Simulation summary

atomistic model 3 of SiO2 on the (001) surface of silicon, Si atom (bonded to 1 H at 1.69 Å and 4 Si at 2.34 to 2.49 Å; bonded to the added H; 7.8 Å into the Si from the other interface) at interstitial H (charge -1; 8.9 Å into the Si from the interface) in a stack
functional: PBEsol ΔSCF on HSE06 geometries
remark: atoms' shifts narrowly missed their lab check; one small model of the interface; the frozen core made Si's shifts 12% too large in test molecules
Si 2p XPS chemical shift from the mean binding energy inside the defect-free silicon: -0.42 eV
initial-state contribution to the Si 2p core-level shift relative to the mean line position inside the defect-free Si: -0.44 eV
Si 2p XPS shift, screening part (ref. average peak position inside defect-free silicon): 0.02 eV

Nb_Hf in the TiN(001)/m-HfO2(010)/TiN(001) stack with 7.5 excess O per nm², interface 1, 3.0 Å from the electrode's outer plane, site bound to 7 O, 9.4×10¹³ /cm²
functional: HSE06
remark: one site in one model
defect-to-electrode electron transfer (Bader charge analysis): 0.38
Bader charge of the Nb atom: 2.90 e